Crystal	Space group	Case	Theory	Result
D019 Fe3Sn	-	+1% uniaxial deformation along [1-100]	PET-OMat-S (machine-learned potential)	wavenumber of the lowest-lying optical phonon at the Brillouin zone centre (negative if imaginary) 106.7 1/cm
Pd7Sn	Fm-3m	-	r2SCAN	wavenumber of the lowest-lying optical phonon at the Brillouin zone centre (negative if imaginary) 70.56 1/cm; electron-phonon interaction constant lambda 0.206; electronic MFP λe (T = 300 K) 7.119 nm